First-principles data

When MgZnCd2O4 (magnesium zinc cadmium oxide) in Amm2 is calculated with PBEsol+D3 (remark: doubtful: it includes the strain energy of another functional's geometry), the energy of mixing ΔE_mix (reference states: MgZn3O4 and MgCd3O4, both in space group Amm2) is 4.032 meV atom⁻¹.